Simulation summary

amorphous HfO2 with 6.7 OH/nm², tricarbonyl(trimethylenemethane)ruthenium adsorbed on a full inhibitor layer of ethanol (bound by EtOH + OH* → C2H5O* + H2O; 5.9 per nm²), less one molecule per cell,, 1.19 nm² cell | ωB97M-V//r2SCAN+rVV10 (remark: not checked against measurements; one patch of a glass that a learned potential made) | molecular adsorption energy (negative if bound): -0.75 eV
amorphous SiO2 with 4.1 OH/nm², (cyclopentadienyl)tris(dimethylamido)hafnium adsorbed on a full inhibitor layer of (dimethylamino)trimethylsilane (bound by SiMe3(NMe2) + H* → SiC3H9* + C2H7N; 2.8 per nm²), 1.45 nm² cell | optB88-vdW//r2SCAN+rVV10 (remark: not checked against measurements; one patch of a glass that a learned potential made; the slab has a lower form) | molecular adsorption energy (negative if bound): -0.93 eV